- Al2 As1 In1 Sb2(100) surface [I-4m2, tetragonal], t_film = 8.6 Å: HSE06@PBE electron affinity (EA) 3.8 eV
- t-ZrO2(100) surface, t_film = 7.2 Å: DFT-r2SCAN electron affinity (EA) 2.2 eV; vs measured: ZrO2 (phase not stated): electron affinity 2.5 eV